Within rev-vdW-DF2, Ti(NH3) adsorbed on N/Ti-terminated TiN(100) is found to have a shortest adsorbate-to-substrate Ti–N bond distance of 2.02 angstrom, a minimum Ti(ads)-Ti(surf) bond distance of 2.46 angstrom, an intramolecular Ti–N bond length of the adsorbed species of 2.25 angstrom and a maximum N–H bond distance in the adsorbate of 1.03 angstrom.